Simulation summary

Q: What does r2SCAN+U give for V3O7 (I4/mmm)?
A: The NN V–O separation is 1.64 Å.

Q: What does DFT (r2SCAN) give for MgPa8S17 (C2/m)?
A: The NN Mg–S separation is 2.43 Å and the NN Pa–S separation is 2.72 Å.

Q: What does r2SCAN+rVV10 give for Hg2ZrS2 (P-3m1)?
A: The NN Zr–S separation is 2.56 Å and the first-neighbor distance r(Hg–Hg) is 3.26 Å.

Task: estimate the r2SCAN+rVV10 result for KErTe4 (P4/nbm).
Answer: first-neighbor distance r(Te–Te) 2.80 Å, NN Er–Te separation 3.17 Å and NN K–Te separation 3.60 Å

Task: estimate the DFT (r2SCAN) result for Zr2Rh12Si7 (P-3).
Answer: NN Rh–Si separation 2.33 Å and NN Zr–Si separation 3.00 Å

Task: estimate the DFT (r2SCAN) result for Ca5Pd4In (P4/mmm).
Answer: NN Ca–Pd separation 3.03 Å and NN Ca–In separation 3.30 Å

Q: What does r2SCAN+rVV10 give for C17H12FNO (P-1)?
A: The NN H–N separation is 1.02 Å, the NN C–H separation is 1.08 Å, the NN C–O separation is 1.23 Å, the NN C–F separation is 1.36 Å and the first-neighbor distance r(C–C) is 1.37 Å.

Task: estimate the r2SCAN+rVV10 result for RbLi2PuI6 (R3).
Answer: NN Li–I separation 2.96 Å, NN Pu–I separation 3.10 Å and NN Rb–I separation 3.47 Å